Computed values

extra Cu atom at an interstitial site near the amorphous SiO2/amorphous InGaZnO4 interface (0.2 Å into the amorphous InGaZnO4 from interface 2, bonded to 4 O at charge +3, bonded to 2 O at charge +1) was studied in HSE06 (remark: one site in one model; the glass itself may hold the carrier; not converged with the cell's size), where its defect level (+2/+1) above EV of a-InGaZnO4 equals 2.16 eV, its EC − Et (+2/+1, a-InGaZnO4) equals 0.46 eV, its defect level (+2/+1) above EV of a-SiO2 equals 3.32 eV and its EC − Et (+2/+1, a-SiO2) equals 4.15 eV.